Simulation summary

Bi2Ge2Te5 [Cm, no. 8] by PBE (remark: doubtful: the gap is so narrow that the bands may be inverted) => electron effective mass m* 0.10 mₑ
ordered MoS1.75Se0.25 [P3m1, no. 156], -1.5% isotropic strain within the (0001) plane by optB88-vdW => electron effective mass m* 0.58 mₑ
Mo2Se3Te [P3m1], +2.4% biaxial strain in the (0001) plane by GLLB-SC => electron effective mass m* 0.64 mₑ
ordered Cd0.25Zn0.75O [Amm2, no. 38] by LDA (remark: doubtful: the gap is so narrow that the bands may be inverted) => electron effective mass m* 0.09 mₑ